compound & space group & system & functional & remark & result \\
\hline
TaOCl$_{2}$Br & C2/m & neutral vacant bromine site (VBr), cell size N$_{atoms}$ = 30 & vdW-DF2 & - & net spin magnetisation per cell 1 Bohr magnetons; maximum local spin moment 0.319 Bohr magnetons \\
Y$_{5}$Ni$_{2}$Te & Fmmm & - & OFR2 & - & density of states within about 0.4 eV of the Fermi energy 0.968 states/eV per atom \\
HoSI & Pmmn & - & HSE06+D3(BJ) & - & maximum local spin moment 3.997 Bohr magnetons \\
α-VIr & Cmmm & (100) slab, film thickness 5.8 Å & HSE12s & - & work function φ 4.49 eV \\
YRhAl$_{5}$ & P4/mmm & neutral yttrium on the aluminum site (YAl) (11-fold site), cell size N$_{atoms}$ = 56 & PBEsol & doubtful & density of states within about 0.4 eV of the Fermi energy 0.283 states/eV per atom \\
YScCS & R3m & (11-20) surface, 3.6 Å film & HSE06 & doubtful: it includes the strain energy of another functional's geometry & surface formation energy 1.26 J/m^2 \\
Ga$_{4}$Al$_{3}$N$_{7}$ & R3m & - & PET-OMat-S (machine-learned potential) & - & Voigt–Reuss–Hill shear modulus 113.8 GPa; Young's modulus (Voigt–Reuss–Hill average) 281.1 GPa; C$_{11}$ 358.0 GPa; C$_{12}$ 101.9 GPa; C$_{13}$ 70.69 GPa; C$_{33}$ 389.9 GPa \\
Ni$_{2}$SiO$_{4}$ spinel & - & substitutional manganese impurity at the nickel site (MnNi), 1 in every 8 substituted & RS-DDH & - & computed widest DOS gap near the Fermi level E$_{F}$ 2.817 eV; computed E$_{gap}$ (HOMO-LUMO) 2.817 eV; net spin magnetisation per cell 19 Bohr magnetons; maximum local spin moment 4.530 Bohr magnetons \\
RbTlCdSe$_{2}$ & C2/m & (010) slab, film thickness 4.4 Å & PBEsol+D3(BJ) & - & ionization energy 3.86 eV \\
Sc$_{3}$InGa$_{2}$Al$_{4}$N$_{10}$ & C2 & - & PBEsol & doubtful: it relaxed to a cell whose proportions differ from the given one's by over 8% & electron effective mass 0.36 m₀ \\
CrSnO$_{4}$ & I$\bar{4}$m2 & (100) slab, film thickness 3.8 Å & r2SCAN & - & magnetic moment per atom 0.33 Bohr magnetons per atom \\
TbOCl & P4/nmm & (100) surface, 5.8 Å film & r2SCAN & doubtful: the cell isn't fully relaxed & CBM depth below vacuum 3.64 eV \\